First-principles data

alpha-quartz silicon(IV) oxide [#154], V_Si defect, net spin 1 μB at charge -1 and 0 μB at charge -2, in a metastable form at charge -1 by DD-r²SCAN (remark: one charge is never the lowest (negative U); such barriers missed their lab check, and real ones can be far lower) => classical thermal barrier for electron capture from the 1D configuration-coordinate model, starting charge state -1 1.93 eV, Marcus barrier for electron capture in charge state -1 1.81 eV